First-principles data

EuCoSn3 intermetallic (space group Cmmm) | PBE+U | unit-cell edge length a: 4.602 Å | b: 23.92 Å | unit cell dimension c: 4.602 Å
aluminum gallium antimonide AlGa2Sb3 (space group P3m1) | r2SCAN meta-GGA | bulk modulus: 54 GPa
MgZn3O4 (space group P3m1), -0.8% biaxial strain in the (0001) plane | WC | conduction-band effective mass: 0.20 m₀
CdAsTe3 (space group C2/m), same cell size and shape as CdPTe3 | PBE+D3(BJ) (remark: doubtful) | density of states N(E) averaged over approximately E_F ± 0.2 eV: 0.269 states/eV per atom